Simulation summary

| formula | symmetry | case | functional | N(E) within ~0.4 eV of E$_{F}$ [states/eV per atom] |
|---|---|---|---|---|
| MoTaW$_{6}$ | P4/mmm | Zr substitutional on Ta ($\mathrm{Zr_{Ta}}$), 1 out of 4 | PBEsol | 0.422 |